Task: estimate the transition-state theory on optB88-vdW//r²SCAN+rVV10 result for the reaction C6H18NSi2* → CH3* + C5H15NSi2* at a full inhibitor layer of hexamethyldisilazane (bound by SiMe3(NHSiMe3) → Si2C6H18N* + ½ H2; 1.7 per nm²) on bare TiN(100) slab (1.78 nm² cell) (remark: r2SCAN+rVV10 missed its lab check on layers' densities and losses; an unconfirmed saddle; the products may lie far above their lowest places; the saddle may be that of another motion; with estimated vibrations).
Answer: base-10 logarithm of the reverse rate coefficient in s⁻¹ at 250 °C 6.2

Q: What does transition-state theory on HSE06-D3(BJ)//r²SCAN+rVV10 give for tetrakis(dimethylamido)molybdenum adsorbed on amorphous HfO2 with 6.7 OH/nm² (1.19 nm² cell) (remark: not checked against measurements; a structure isn't fully relaxed; one patch of a glass that a learned potential made)?
A: The Arrhenius parameter E_a of molecular desorption at 250 °C is 1.26 eV, the log10 k_des (k_des in s⁻¹) for desorption of the intact molecule at 150 °C is 8.4 and the log10 k_des (k_des in s⁻¹) for desorption of the intact molecule at 250 °C is 11.2.

Q: What does r²SCAN+rVV10 give for the reaction [C6H5N]H* + Rh(acac)3 → [C6H5N]Rh(acac)2* + Hacac (Rh(acac)3 = tris(acetylacetonato)rhodium) at a full inhibitor layer of aniline (bound by aniline → C6H6N* + ½ H2; 1.9 per nm²) on bare Ru(0001) (1.57 nm² cell) (remark: not checked against measurements)?
A: The ΔE_r for forming the adsorbed products from the non-interacting reactants is 0.07 eV and the reaction energy to the fully separated products, referenced to the separated reactants is 0.75 eV.

Task: estimate the r²SCAN+rVV10 result for the reaction O-H* + NiCp2 → O-Ni(C5H5)* + CpH (NiCp2 = bis(cyclopentadienyl)nickel) at a full inhibitor layer of (dimethylamino)trimethylsilane (bound by SiMe3(NMe2) + H* → SiC3H9* + C2H7N; 2.8 per nm²) on amorphous SiO2 with 4.1 OH per nm² (1.45 nm² cell) (remark: one patch of a glass that a learned potential made; the slab has a lower form).
Answer: r‡(H–C) for the reacting atoms 1.39 Å, r‡(Ni–O) for the reacting atoms 2.09 Å, r‡(O–H) for the reacting atoms 1.25 Å, TS Ni–C distance (reacting, shortest of 5) 2.25 Å and reacting Ni-C distance at the transition state, longest of 5 3.59 Å

Task: estimate the transition-state theory on optB88-vdW//r²SCAN+rVV10 result for the reaction [C2H3O2]* + MoO2(acac)2 → acac* + [C2H3O2]MoO2(acac)* (MoO2(acac)2 = bis(acetylacetonato)dioxomolybdenum) at a full inhibitor layer of acetic acid (bound by AcOH + OH* → C2H3O2* + H2O; 5.4 per nm²), less one molecule per cell, on amorphous Al2O3 with 7.2 OH/nm² (1.11 nm² cell, gas at 10 Pa) (remark: not checked against measurements; from a constrained structure, not a true saddle; one patch of a glass that a learned potential made; the reference layer relaxed to a lower form; the slab has a lower form; with estimated vibrations).
Answer: log10 of the forward rate constant from the adsorbed state (s⁻¹) at 250 °C -12.6

Task: estimate the transition-state theory on optB88-vdW//r²SCAN+rVV10 result for the reaction RuCpEt(CO)2 → Ru(C5H5)Et(CO)* + CO* (RuCpEt(CO)2 = dicarbonyl(cyclopentadienyl)(ethyl)ruthenium) at a full inhibitor layer of aniline (bound by aniline → C6H6N* + ½ H2; 5.4 per nm²) on pristine Cu(111) (1.48 nm² cell, gas at 10 Pa) (remark: not checked against measurements; a structure isn't fully relaxed; a surface atom is drawn up, over an unknown barrier; from a constrained structure, not a true saddle; its electronic state is in doubt; the final products' energy is unknown; with estimated vibrations).
Answer: lg(r_net / s⁻¹) per site, competing pathways excluded, T = 150 °C -27.1, lg(r_net / s⁻¹) per site, competing pathways excluded, T = 250 °C -22.3 and lg(r_net / s⁻¹) per site, competing pathways excluded, T = 350 °C -19.0

Task: estimate the transition-state theory on optB88-vdW//r²SCAN+rVV10 result for the reaction Hf(NMe2)4 → C8H23HfN4* + H* (by C-H scission; Hf(NMe2)4 = tetrakis(dimethylamido)hafnium) at a full inhibitor layer of pentanenitrile (bound by BuCN → C5H8N* + ½ H2; 2.7 per nm²), less one molecule per cell, on pristine W(110) (1.48 nm² cell, gas at 10 Pa) (remark: not checked against measurements; an unconfirmed saddle; assumes that the H is carried off; its electronic state is in doubt; other bonds change too; with estimated vibrations).
Answer: lg(r_net / s⁻¹) per site, competing pathways excluded, T = 150 °C 0.9, lg(r_net / s⁻¹) per site, competing pathways excluded, T = 250 °C -0.6 and lg(r_net / s⁻¹) per site, competing pathways excluded, T = 350 °C -1.5

Task: estimate the transition-state theory on rev-vdW-DF2//r²SCAN+rVV10 result for (cyclopentadienyl)tris(dimethylamido)hafnium adsorbed on NH2/H-terminated Si(100)-(2×1) (one of each per dimer, all NH2 on the same side of the dimer row) (1.18 nm² cell) (remark: not checked against measurements).
Answer: log10 k_des (k_des in s⁻¹) for desorption of the intact molecule at 150 °C 12.7

Task: estimate the r²SCAN+rVV10 result for H2 adsorbed on a full inhibitor layer of aniline (bound by aniline → C6H6N* + H*; 4.5 per nm²) on bare C54-TiSi2(001) (1.57 nm² cell) (remark: this method missed its lab check on layers' densities and losses; the slab has a lower form).
Answer: adsorption energy for molecular (undissociated) adsorption, negative if favourable -0.20 eV

Task: estimate the r²SCAN+rVV10 result for the reaction O-[C3H9Si]* + MoCl5 → O-MoCl4* + [C3H9Si]Cl at a full inhibitor layer of (dimethylamino)trimethylsilane (bound by SiMe3(NMe2) + H* → SiC3H9* + C2H7N; 2.7 per nm²) on amorphous MoO3 with 4.1 OH per nm² (a model of molybdenum's native oxide) (1.46 nm² cell) (remark: an unconfirmed saddle; one patch of a glass that a learned potential made).
Answer: r‡(Si–Cl) for the reacting atoms 2.67 Å, r‡(Mo–O) for the reacting atoms 2.19 Å, r‡(Si–O) for the reacting atoms 2.14 Å and r‡(Mo–Cl) for the reacting atoms 2.38 Å

Q: What does rev-vdW-DF2//r²SCAN+rVV10 give for the reaction Ge-H* + PH2(tBu) → Ge-PH(tBu)* + H2 (PH2(tBu) = (tert-butyl)phosphine) on Ge(100)-2×1:H, with a single H on every dimer atom (1.28 nm² cell) (remark: not checked against measurements)?
A: The ΔE_r for forming the adsorbed products from the non-interacting reactants is -0.55 eV, the reaction energy to the fully separated products, referenced to the separated reactants is -0.50 eV and the ΔE_des (gaseous product) is 0.05 eV.

Q: What does transition-state theory on r²SCAN+rVV10 (no better than guessing on published processes) give for the initial uptake of bis(1-dimethylamino-2-propoxo)copper with no inhibitor on adsorbate-free TiN(100) versus a-Si3N4 with coverages of 4.3 NH2 nm⁻² and 4.3 NH nm⁻² (precursor at 10 Pa) (remark: this method missed its lab check on sticking probabilities; first steps on ideal surfaces, not a film's selectivity; one patch of a glass that a learned potential made; the slab has a lower form; this approach missed its lab check on selectivity; uptake on TiN(100) may be too high)?
A: The log₁₀ of the uptake-rate ratio of TiN(100) to Si3N4 at 250 °C is 2.2 and the log₁₀ of the uptake-rate ratio of TiN(100) to Si3N4 at 350 °C is 2.6.